Computed values

Crystal & Symmetry & System & Theory & Remark & Result \\
\hline
α-PbO$_2$-like TiO$_2$ with Hf occupying 1 of the Ti sites in 16 formula units & - & C2 symmetry, relaxed to zero stress & HSE06 on r²SCAN+rVV10 geometries & not checked against measurements; the α-PbO2-type cell's phonons weren't tested & calculated E$_{gap}$ 4.29 eV \\
4H-SiC & P63mc & As on Si's site next to a vacancy of C, on the hexagonal site of C and the hexagonal site of Si, net spin 0 μB at charge +1 and 1 μB at charge 0 & DD-r²SCAN & - & trap level E$_t$ − E$_v$ (+1/0) 2.14 eV; trap depth E$_c$ − E$_t$ (+1/0) 1.36 eV \\
single gas-phase pair of neutral Ti and Lu atoms & - & state: lowest found, energy reference: free atoms & scalar-relativistic PBE0 & not checked against measurements & interaction energy at a separation of 0.7 Å 609.6 eV; interaction energy at a separation of 0.8 Å 354.3 eV; interaction energy at a separation of 0.9 Å 210.2 eV; interaction energy at a separation of 1 Å 128.3 eV; interaction energy at a separation of 1.1 Å 80.11 eV; interaction energy at a separation of 1.2 Å 50.86 eV \\
reaction TiCpCl2* + AlH3Cl* → TiHCpCl2* + AlH2Cl* on Al-terminated Al3Ti(110) & - & - & RPBE//rev-vdW-DF2 & only an estimate, as no saddle converged & E$_a$ relative to separately adsorbed reactants 0.47 eV \\
Si(111), with one H on each top Si atom, then modified (added HF: 3.5 per nm²) & - & recoil ejection of SiF3 from the surface, kick along the outward normal to the group SiF3 as a whole, which has 1 Si-Si bond to the surface and whose Si lies 0.93 Å below the highest atom, 1.15 nm² cell at 0 K & r2SCAN & Bader's method divides the host's own bonds unreliably & q$_{Bader}$ of the kicked Si (before the kick) 2.10 e; pre-recoil average Bader net charge of the silicon atoms bonded to it 0.20 e \\
cobalt at the (11$\bar{2}$4)[1$\bar{1}$00] symmetric tilt grain boundary in hcp ruthenium & - & one segregated atom for every 0.65 nm² of boundary & r2SCAN & this method missed its lab check & minimum segregation energy over all sites, relative to a substitutional site in bulk Ru (negative if bound) -0.41 eV \\
isolated O$_2$ molecule on a freestanding monolayer of hexagonal BN with a four-atom nanopore (one nitrogen atom and its three neighbors missing) whose 6 rim atoms are replaced by oxygen & - & - & transition-state theory on r²SCAN+rVV10 & not checked against measurements; rough, by a factor of ten or more; no tunnelling & log10(rate/s⁻¹) for single-pore barrier crossing from the gas (p = 1 bar, T = 25 °C) -2.4; log10 of the permeation rate prefactor (s⁻¹ per pore, from the gas phase at 1 bar, 25 °C) 3.8; log10(rate/s⁻¹) for single-pore barrier crossing from the gas (p = 1 bar, T = 400 °C) 1.7; log10 of the permeation rate prefactor (s⁻¹ per pore, from the gas phase at 1 bar, 400 °C) 4.5 \\
ZrCl$_4$ + clean bixbyite Y$_2$O$_3$(111) system & - & coverage 0.52 × 10¹⁴ cm⁻², molecular state & rev-vdW-DF2//r²SCAN+rVV10 & not checked against measurements & E$_{ad}$ (negative values indicate attraction to the surface) -3.46 eV \\
amorphous Al2O3 on amorphous InGaZnO4 & - & Ga atom (bonded to 4 O at 1.77 to 1.93 Å; 5.9 Å from the defect's centre; 2.2 Å into the amorphous InGaZnO4 from the interface) at C on O's site with added H (charge +3; 0.3 Å into the amorphous InGaZnO4 from the interface) in a stack & PBEsol ΔSCF on HSE06 geometries & atoms' shifts narrowly missed their lab check; one small model of the interface; includes a wider rearrangement of the stack; atoms move off their sites; a lower structure may be missing & Ga 2p binding energy shift relative to the average inside the defect-free amorphous InGaZnO$_4$ 0.06 eV; initial-state (IS) core-level shift ΔE$_{IS}$ of Ga 2p, with the mean binding energy inside the defect-free amorphous InGaZnO$_4$ taken as zero 0.17 eV; final-state term in ΔE$_B$(Ga 2p), taking the interior mean of the defect-free amorphous InGaZnO$_4$ as zero -0.11 eV \\
clean copper (111) surface & - & HfI4 adsorbed on a full inhibitor layer of acetic acid (bound by AcOH → C2H3O2* + ½ H2; 6.7 per nm²), 1.48 nm² supercell & r²SCAN+rVV10 & - & nearest-neighbor distance from the molecule's I to inhibitor H 3.27 Å; height of the precursor's Hf relative to the undisturbed layer's topmost non-H atom 3.9 Å; net Bader charge of the adsorbed molecule 0.01 e \\
ionization equilibrium C$_2$H$_4$O$_3$ ⇌ H⁺ + C$_2$H$_3$O$_3$⁻ (aqueous) & - & ligand, in any protonation state: glycolate & ωB97M-V/C-PCM//B3LYP-D4 with no outer waters and a literature proton hydration energy & the same calculation in ωB97M-V/SMD missed its lab check & pK_a at 25 °C 5.2 \\
gas-phase dissociative ionization e⁻ + GaMe2(vinyl) → GaMe(vinyl)⁺ + CH3 + 2 e⁻ & - & - & r²SCAN-D4//ωB97X-D3(BJ) & not checked against measurements & thermochemical threshold E$_{th}$(0 K) 9.06 eV \\